With harmonic transition-state theory on RPBE//rev-vdW-DF2, we obtain for the reaction CH3OH* + O* → CH3O* + OH* on Mo(110) a log10 of the backward rate constant in s⁻¹ (300 °C, per site at unit coverages) of 8.7.